According to PBEsol, interstitial B at the Σ7 (321)[-111] symmetric tilt grain boundary in bcc W (GB coverage: 1 B/(0.38 nm²), loading: tension along the GB normal, T: 0 K, lateral lattice: fixed, bicrystal: 60 sites, min. width: 5.5 Å, GB spacing: 13 Å) (remark: not checked against measurements) has a change in peak tensile stress relative to the pristine grain boundary of 18.3 %.

According to r2SCAN, the bcc Mo Σ9(114)[1-10] symmetric tilt grain boundary containing interstitial H (GB coverage: 1 H/(0.21 nm²), loading: tension along the GB normal, T: 0 K, lateral lattice: fixed, bicrystal: 36 sites, min. width: 4.5 Å, GB spacing: 14 Å) (remark: not checked against measurements; too small to tell from the scatter between runs) has a change in peak tensile stress relative to the pristine grain boundary of 1.7 %.

At the r2SCAN level, Bi substituting for Al at the Σ7 (321)[-111] symmetric tilt grain boundary in fcc Al (GB coverage: 1 Bi/(0.30 nm²), loading: tension along the GB normal, T: 0 K, lateral lattice: fixed, bicrystal: 52 sites, min. width: 4.9 Å, GB spacing: 14 Å) (remark: not checked against measurements; the boundary with Bi gave way in part first, so it may depend much on the loading steps) shows a change in peak tensile stress relative to the pristine grain boundary of -37.3 %.

According to PBEsol, Bi substituting for Cu at the Σ5 (310)[001] symmetric tilt grain boundary in fcc Cu (one Bi atom per 0.20 nm² of boundary, pulled along its normal at 0 K with the lateral lattice held, 40-site bicrystal 3.6 Å across at its narrowest with boundaries 12 Å apart) (remark: not checked against measurements) has a change in peak tensile stress relative to the pristine grain boundary of -27.8 %.

According to r2SCAN, Ga substituting for Ag at the Σ5 (310)[001] symmetric tilt grain boundary in fcc Ag (one Ga atom per 0.27 nm² of boundary, pulled along its normal at 0 K with the lateral lattice held, 40-site bicrystal 4.1 Å across at its narrowest with boundaries 13 Å apart) (remark: not checked against measurements; too small to tell from the scatter between runs) has a change in peak tensile stress relative to the pristine grain boundary of 5.2 %.